When HfPtGa [P-62c] is calculated with r2SCAN, with faces that a learned potential relaxed and DFT didn't, the formation energy of a 5 nm nanoparticle from MLIP-relaxed slabs (no DFT relaxation) is -0.751 eV/atom.
We ran r2SCAN+rVV10, with faces that a learned potential relaxed and DFT didn't on hexagonal Na₃Sr₄Al₅ [P6₃/mmc] (face: (0 0 1)) and found that its formation energy of a 5 nm nanoparticle from MLIP-relaxed slabs (no DFT relaxation) is -0.026 eV/atom.